Computed values

[r²SCAN] Y2RhGa6 (space group P-3, no. 147), neutral vacancy on the yttrium sublattice (V(Y)), 27-atom host supercell: density of states N(E) averaged over approximately E_F ± 0.4 eV = 0.468 states/eV per atom